First-principles data

O3SZn4 [I-42m] / r2SCAN / field gradient Vzz (Zn): 2.38 ×10²¹ V/m² / field gradient's asymmetry (Zn): 0.02 / quadrupole coupling size (Zn): 7.01 MHz / highest NQR line (Zn): 2.10 MHz / field gradient Vzz (S): 0.79 ×10²¹ V/m² / field gradient's asymmetry (S): 0.00
AcCr4Mn3O12 [Im-3] / r2SCAN+U / field gradient Vzz (Mn): 9.06 ×10²¹ V/m² / field gradient's asymmetry (Mn): 0.18 / quadrupole coupling size (Mn): 72.3 MHz / highest NQR line (Mn): 21.5 MHz / field gradient Vzz (Cr): 0.125 ×10²¹ V/m² / field gradient's asymmetry (Cr): 0.00
Au6GaBi [P4/mmm] / r2SCAN / field gradient Vzz (Ga): -5.87 ×10²¹ V/m² / field gradient's asymmetry (Ga): 0.00 / quadrupole coupling size (Ga): 24.3 MHz / highest NQR line (Ga): 12.1 MHz / field gradient Vzz (Bi): -20.8 ×10²¹ V/m² / field gradient's asymmetry (Bi): 0.00
Al2BPd8 [C2/m] / r2SCAN / field gradient Vzz (Al): 0.89 ×10²¹ V/m² / field gradient's asymmetry (Al): 0.62 / quadrupole coupling size (Al): 3.15 MHz / highest NQR line (Al): 0.887 MHz / field gradient Vzz (B): 1.19 ×10²¹ V/m² / field gradient's asymmetry (B): 0.48